[EV93] lithium zinc phosphate (I4̄): hole effective mass mh* harmonically averaged over directions = 2.913 m0
[HSE06] CsKH₂I₄ (I422), under an applied pressure of 1 GPa: calculated direct band gap = 4.792 eV